According to r2SCAN, Cl2CuFV [C2/m] (at p = 3 GPa) has a first-shell Cu bond distance (max.) of 2.383 Å and a volumetric change of -5.340 %.
At the PBEsol level, B8CuMn [C2/m] (at p = 1.5 GPa) shows a first-shell Cu bond distance (max.) of 2.335 Å and a volumetric change of -0.669 %.
According to PBEsol, AuCu5Sn2 [Amm2] has a first-shell Cu bond distance (max.) of 3.125 Å.
According to PBE, CuFeRe2 [Pmm2] (uniaxial [001] strain of -1.2%) has a first-shell Cu bond distance (max.) of 2.695 Å and a mean transverse strain ε_trans of 0.382 %.
At the LDA level, Ag3Cu3Sn2 [Pmm2] ((100) in-plane biaxial strain of -1.5%) shows a first-shell Cu bond distance (max.) of 2.968 Å and a relative change in the (100) interplanar spacing of 1.764 %.
At the PBE level, SrCu2O3 [Cmmm] (-2% biaxial strain in the (001) plane) shows a first-shell Cu bond distance (max.) of 1.951 Å.
At the PBEsol level, Co2CuO2S2 [Imma] (uniaxial [001] strain of +1%) shows a first-shell Cu bond distance (max.) of 2.241 Å and a mean transverse strain ε_trans of -0.409 %.
At the PBEsol level, AuCu2Ni3Sn2 [Pm] ((001) in-plane biaxial strain of -2.4%) shows a first-shell Cu bond distance (max.) of 3.293 Å.
At the PBEsol level, Ag2CuSn [Pmn21] (-1.2% biaxial strain in the (001) plane) shows a first-shell Cu bond distance (max.) of 2.975 Å and a relative change in the (001) interplanar spacing of 1.595 %.
At the PBE level, CaCu4Li [Cmmm] shows a first-shell Cu bond distance (max.) of 3.041 Å.
According to PBEsol, Au3Cu4 [Imm2] ((001) in-plane biaxial strain of +2%) has a first-shell Cu bond distance (max.) of 2.831 Å.
At the LDA level, RuCuGa4 [Pmmm] (-0.75% biaxial strain in the (001) plane) shows a first-shell Cu bond distance (max.) of 2.526 Å and a relative change in the (001) interplanar spacing of 0.580 %.
According to PBE, silver copper sulfide [Pnma] (uniaxial [010] strain of +1%) has a first-shell Cu bond distance (max.) of 2.342 Å and a mean transverse strain ε_trans of -0.357 %.
At the PBEsol level, CuIn4 [C2/m] (at p = 3 GPa) shows a first-shell Cu bond distance (max.) of 2.682 Å and a volumetric change of -5.049 %.
At the r2SCAN level, Cu4Na2S3 [C2/m] ((010) in-plane biaxial strain of -2.4%) shows a first-shell Cu bond distance (max.) of 2.806 Å and a relative change in the (010) interplanar spacing of 1.437 %.
According to r²SCAN+D3(BJ), CuGaI4 [P2/m] (at 4.5 GPa) has a first-shell Cu bond distance (max.) of 2.748 Å and a volumetric change of -12.51 %.
According to r2SCAN, Cu7InO4 [C2/m] ((001) in-plane biaxial strain of -2%) has a first-shell Cu bond distance (max.) of 1.848 Å.
At the LDA level, lithium cuprate [C2/c] (uniaxial [100] strain of -1.5%) shows a first-shell Cu bond distance (max.) of 1.814 Å.
At the PBE level, CuPdSn8 [C222] (uniaxial [100] strain of -1.2%) shows a first-shell Cu bond distance (max.) of 2.812 Å and a mean transverse strain ε_trans of 0.431 %.
At the PBE level, Al4CuIr2Pt [Pm] (uniaxial [100] strain of -1%) shows a first-shell Cu bond distance (max.) of 2.896 Å and a mean transverse strain ε_trans of 0.375 %.
According to PBEsol, Co5Cu3 [Fmm2] ((010) in-plane biaxial strain of -1%) has a first-shell Cu bond distance (max.) of 2.517 Å and a relative change in the (010) interplanar spacing of 0.630 %.
According to LDA, Cu3Ti-type Cu3Sn ((001) in-plane biaxial strain of -0.75%) has a first-shell Cu bond distance (max.) of 2.979 Å and a relative change in the (001) interplanar spacing of 1.108 %.
According to PBEsol, AlCoCu2 [Immm] ((001) in-plane biaxial strain of +1.5%) has a first-shell Cu bond distance (max.) of 2.897 Å and a relative change in the (001) interplanar spacing of -0.946 %.
According to LDA, Co4CuNi3 [Pmmm] (at p = 2 GPa) has a first-shell Cu bond distance (max.) of 2.450 Å and a volumetric change of -0.790 %.
According to PBE+D3(BJ), Cu6STe5 [Pmm2] (+1% biaxial strain in the (001) plane) has a first-shell Cu bond distance (max.) of 2.699 Å and a relative change in the (001) interplanar spacing of -1.512 %.
According to PBE, CoCu [C2/m] (uniaxial [100] strain of +0.8%) has a first-shell Cu bond distance (max.) of 2.618 Å and a mean transverse strain ε_trans of -0.307 %.
According to PBEsol, Cu2NiSn [Pm] (+1% uniaxial strain along [100]) has a first-shell Cu bond distance (max.) of 2.892 Å and a mean transverse strain ε_trans of -0.345 %.
At the PBEsol level, AuCu2Ni6Sn3 [Immm] ((100) in-plane biaxial strain of -1%) shows a first-shell Cu bond distance (max.) of 2.863 Å and a relative change in the (100) interplanar spacing of 1.058 %.
According to PBE, Cu2In2Se3S [C2] (+0.8% uniaxial strain along [010]) has a first-shell Cu bond distance (max.) of 2.462 Å.
At the PBE level, CdCu2O4Sn [C2/m] ((001) in-plane biaxial strain of -0.75%) shows a first-shell Cu bond distance (max.) of 1.866 Å and a relative change in the (001) interplanar spacing of 0.802 %.
At the PBE level, CuGeO2 [Cmc21] (-2% biaxial strain in the (001) plane) shows a first-shell Cu bond distance (max.) of 2.056 Å and a relative change in the (001) interplanar spacing of 1.010 %.
At the r2SCAN level, AgCuPdSn [Pm] ((100) in-plane biaxial strain of +1.2%) shows a first-shell Cu bond distance (max.) of 3.059 Å and a relative change in the (100) interplanar spacing of -1.554 %.